First-principles data

Compound	Symmetry	Case	Theory	Work function [eV]
CaCoMnGe$_{2}$(100) slab	I-4m2	7.9 Å slab	PBEsol	3.86